substitutional Ta on the Al site at the Σ5 (210)[001] symmetric tilt grain boundary in L1₂-ordered Al3Sc, X_Al substitutional at the GB, distance to GB plane 1.3 Å, one X atom per 1.12 nm²
functional: r²SCAN
remark: not checked against measurements
ΔE_seg from a substitutional site in bulk Al3Sc (negative = attractive): 0.41 eV